Computed values

According to HSE06 hybrid DFT, Ag on Si's site in zinc-blende SiGe (space group F-43m) (an ordered alloy, charge -1, spin 1, about C3v symmetry, nucleus: Si with 4 Ge at 2.40 Å, 7.84 Å from the atom with the most spin, mean of 6 alike) (remark: the ground state is unsure; the isotropic part lacks core polarization) has a smallest-magnitude principal value of the ²⁹Si hyperfine tensor of -3.84 MHz, an intermediate-magnitude principal value of the ²⁹Si hyperfine tensor of -3.97 MHz and a ²⁹Si A-tensor eigenvalue of greatest magnitude of -7.37 MHz.

According to HSE06 hybrid DFT, Sc on Si's site next to a vacancy of C in 4H-SiC (space group P63mc) (4H polytype, charge -2, spin 1/2, on the hexagonal site of C and the quasi-cubic site of Si, about Cs symmetry, nucleus: Si with 3 C at 1.91 to 1.92 Å, 2.67 Å from the atom with the most spin) (remark: the isotropic part lacks core polarization) has a smallest-magnitude principal value of the ²⁹Si hyperfine tensor of 24.8 MHz, an intermediate-magnitude principal value of the ²⁹Si hyperfine tensor of 25.4 MHz and a ²⁹Si A-tensor eigenvalue of greatest magnitude of 28.1 MHz.

At the HSE06 hybrid DFT level, C on O's site next to interstitial Li in α-quartz SiO2 (space group P3221) (charge 0, spin 1/2, about C1 symmetry, nucleus: Si with 3 O at 1.60 to 1.66 Å and 1 C at 1.86 Å, part of the defect, 1.86 Å from the atom with the most spin) (remark: the isotropic part lacks core polarization) shows a smallest-magnitude principal value of the ²⁹Si hyperfine tensor of 40.0 MHz, an intermediate-magnitude principal value of the ²⁹Si hyperfine tensor of 42.8 MHz and a ²⁹Si A-tensor eigenvalue of greatest magnitude of 44.6 MHz.

According to HSE06 hybrid DFT, Al on Si's site next to Al on Si's site in Si2N2O (space group Cmc21) (charge +1, spin 3/2, about C1 symmetry, nucleus: Si with 1 O at 1.61 Å and 3 N at 1.71 to 1.74 Å, 1.74 Å from the atom with the most spin, mean of 2 alike) (remark: the isotropic part lacks core polarization) has a smallest-magnitude principal value of the ²⁹Si hyperfine tensor of 8.74 MHz, an intermediate-magnitude principal value of the ²⁹Si hyperfine tensor of 9.17 MHz and a ²⁹Si A-tensor eigenvalue of greatest magnitude of 9.61 MHz.

According to HSE06 hybrid DFT, a defect pair of substitutional tellurium and substitutional bismuth in Si (charge 0, spin 1/2, about C3v symmetry, nucleus: Si with 3 Si at 2.33 to 2.34 Å and 1 Te at 2.58 Å, with the most spin, mean of 3 alike) (remark: probably depends on the cell's size; the isotropic part lacks core polarization) has a smallest-magnitude principal value of the ²⁹Si hyperfine tensor of -1.32 MHz, an intermediate-magnitude principal value of the ²⁹Si hyperfine tensor of -1.41 MHz and a ²⁹Si A-tensor eigenvalue of greatest magnitude of -30.6 MHz.